Calculated properties

Crystal	Symmetry	measured	Theory	Bulk modulus K [GPa]
cubic CoNb	Pm-3m	-	GGA-PBEsol	206
tetragonal Al<sub>2</sub>As<sub>2</sub>InN	I-4m2	-	PET-OMat-S (machine-learned potential)	80
hexagonal STeW	P6<sub>3</sub>mc	-	PBE+D3(BJ)	61
bcc V	-	bulk modulus 158 GPa	MACE-MPA-0 (machine-learned potential)	185